Computed values

pristine NiSi(010) in the Pnma setting with b as the smallest lattice parameter, surface Ni atom (bonded to 4 Si, and to Cl of the adsorbate; 0.1 Å above the adsorbate-free surface's top heavy atom; one of 2 alike) beside intact adsorbed SiHCl3, θ = 0.89 nm⁻² / r2SCAN ΔSCF on r2SCAN+rVV10 geometries (remark: its lab check passed, but had no case like this; the thin slab distorts; the surface is metastable, as it has a lower form; at best metastable, as a reacted form is lower) / core-level Ni 2p3/2 binding-energy shift (relative to the substrate's own line) -0.86 eV / initial-state part of the Ni 2p3/2 shift (relative to the substrate's own line) -0.81 eV / final-state (screening) part of the Ni 2p3/2 shift (relative to the substrate's own line) -0.05 eV